Computed values

- TaS2 (tantalum disulfide), sheet, two layers, turned 180°, S over S: LDA (VWN) density of states within about 0.2 eV of the Fermi level 0.755 states/eV per atom